Calculated properties

GGA-PBEsol gives a free-standing 2D crystal of MoWS4 (molybdenum tungsten sulfide) an electron affinity χ of 4.05 eV.
rVV10 predicts that a thin (11-20)-oriented layer of In2PSb (parent-cubic {110} orientation, thickness of about 9 Å, with replacement of the outermost antimony by bismuth) has an electron affinity χ of 3.92 eV.
TPSS predicts that the (101) surface of rutile germanium oxide (9.7-Å-thick slab) has an electron affinity χ of 5.56 eV.
HSE06@PBE predicts that the (110) surface of zinc-blende MgSe (F-43m) (10.5 Å film) has an electron affinity χ of 3.20 eV.
DFT-LDA gives the (0001) surface of layered hexagonal aluminium nitride (6.3-Å-thick slab) an electron affinity χ of 2.54 eV. Measurements on AlN (P63mc) find an electron affinity of 1.9 eV.
GGA-PBE gives the (11-20) surface of trigonal CdSSeZn (P3m1) (8.1-Å-thick slab) an electron affinity χ of 3.96 eV.
PBE+D3(BJ) gives the (100) surface of In2SeS (Pmn21) (8.2 Å film) an electron affinity χ of 4.39 eV.
HSE06@PBE predicts that the (11-20) surface of In2PAs (P3m1) (8.4 Å film) has an electron affinity χ of 3.70 eV.
DFT-LDA predicts that the (11-20) surface of trigonal AsGa3P2 (P3m1) (5.8-Å-thick slab) has an electron affinity χ of 5.24 eV.
r²SCAN gives the (010) surface of monoclinic Sb4SeTe5 (Cm) (8.5-Å-thick slab) an electron affinity χ of 4.05 eV.
HSE predicts that a free-standing 2D crystal of Bi6S2SeTe6 has an electron affinity χ of 4.48 eV.
HSE06@PBE gives the (11-20) surface of rhombohedral PbHgS2 (lead mercury sulfide) (R3m) (6.1-Å-thick slab) an electron affinity χ of 3.76 eV.
revTPSS gives the (111) surface of c-elemental silicon (hydrogen-terminated film, 6.3 Å thick) an electron affinity χ of 3.57 eV.
PW91 gives the (10-10) surface of trigonal Al6As3P2Sb (P31m) (12.0-Å-thick slab) an electron affinity χ of 3.87 eV.
GGA-PBEsol predicts that the (001) surface of monoclinic AlNO4 (P2_1) (7.9-Å-thick slab) has an electron affinity χ of 6.35 eV.
r²SCAN gives the (001) surface of B1 magnesia (10.5-Å-thick slab) an electron affinity χ of 1.15 eV. When MgO (rocksalt, Fm-3m) is measured, the electron affinity is 0.85 eV (300 K).